Task: estimate the r2SCAN meta-GGA result for Al2O4Sr in Cmcm.
Answer: B0 181 GPa

Task: estimate the r2SCAN+rVV10 result for AgPS in Pnma.
Answer: B0 65 GPa